The band of the O-H stretch of weakly hydrogen-bonded OH bonded to Si (one mode per cell) at the reacting site before the step O-H* + SiMe3(NMe2) → O-SiMe3* + HNMe2 on α-quartz SiO2(10-10) with 7.6 vicinal silanols per nm² (1.3 nm² cell) was studied in r2SCAN+rVV10 (remark: such values missed their lab check in r2SCAN+rVV10), where its harmonic frequency ω equals 3634 cm-1 and its vibrational wavenumber in the harmonic approximation with hydrogen exchanged for deuterium equals 2648 cm-1.